DFT results

[ωB97X-D3(BJ)] gaseous Sb(NHMe)3⁺, doublet, cation of: tris(methylamido)antimony: shortest Sb-N distance (center to ligand) = 1.952 Å, longest Sb-N distance (center to ligand) = 2.266 Å, smallest N-Sb-N angle = 88 degrees, largest N-Sb-N angle = 99 degrees